DFT results

## conversion of adsorbed O₃ to adsorbed O₂ plus adsorbed oxygen on Ru(10-15) covered beforehand by 2.2 TMM per nm², 1.35 nm² cell, tmm: trimethylenemethane
r2SCAN+rVV10//rev-vdW-DF2 results
remark: the same calculation in rev-vdW-DF2 missed its lab check on clean surfaces' barriers; an adsorbed state may be short-lived; it may split as it lands; the layer has a lower arrangement that the search missed; the layer rearranges into a higher form than its reference, and a lower one may exist; the search may have missed a lower arrangement of the layer; the barrier may be far too high, as the top wasn't joined to the reactant; no saddle, as the path falls straight to the products; further bonds break past the saddle
energy of the proposed path's top above the adsorbed reactant: 0.59 eV

## reaction Mo((CH3)3CN)2(N(CH3)2)2* → Mo((CH3)3CN)(N(CH3)2)2* + (CH3)3CN* on Si-terminated tetragonal MoSi2(112) precovered with 4.8 CH3 per nm², simulation cell of 1.65 nm² in the surface plane
optB88-vdW//rev-vdW-DF2 results
remark: the same calculation in rev-vdW-DF2 missed its lab check on clean surfaces' barriers; the surface itself rearranges; the layer rearranges into a higher form than its reference, and a lower one may exist; getting through the layer probably has a higher barrier; no saddle, and the path may rise further
energy of the proposed path's top above the adsorbed reactant: 3.24 eV
energy of the proposed path's top relative to the gas-phase reactant: 2.38 eV

## the reaction IrCp(CO)2* → Ir(CO)2* + (Cp)* on Ir(111) precovered with 5.6 NH per nm², 1.61 nm² cell
optB88-vdW//rev-vdW-DF2 results
remark: the same calculation in rev-vdW-DF2 missed its lab check on clean surfaces' barriers; the layer rearranges into a lower form than its reference; the layer has a lower arrangement that the search missed; the barrier may be too high, as the path starts above the reactants' lowest state; counts from the reactant's rearranged layer; the top may be too high, as its layer is in a higher form than the reactant's; the search may have missed a lower arrangement of the layer; no saddle was found on the path
energy of the proposed path's top above the adsorbed reactant: 2.53 eV

## H transfer to the surface (SiH₂I₂* → SiHI₂* + H*) on the Si-terminated CoSi₂(111) slab with a preadsorbed Co layer of 5.4 atoms nm⁻², simulation cell of 1.12 nm² in the surface plane
optB88-vdW//rev-vdW-DF2 results
remark: the same calculation in rev-vdW-DF2 missed its lab check on clean surfaces' barriers; an adsorbed state may be short-lived; it may split as it lands; no saddle was found on the path
energy of the proposed path's top above the adsorbed reactant: 0.07 eV

## reaction Cu(hfac)(cod)* → Cu(cod)* + hfac* on Al-terminated θ-CuAl2(001) precovered with 1.6 CH3CH(CH2)CH3 per nm², 1.83 nm² cell, cod: 1,5-cyclooctadiene, hfac: hexafluoroacetylacetonate
RPBE//rev-vdW-DF2 results
remark: the surface itself rearranges; an adsorbed state may be short-lived; it may split as it lands; the layer has a lower arrangement that the search missed; the layer rearranges into a lower form than its reference; no saddle was found on the path; the top lies below the separated reactants or products
energy of the proposed path's top above the adsorbed reactant: -0.01 eV